DFT results

compound  symmetry  method  formation energy [eV per atom]
Zn2NF  I41/amd  MS0  -0.70
MgHg<sub>2</sub>S<sub>3</sub>  P3m1, trigonal  PET-OMAD-S (machine-learned potential)  -0.60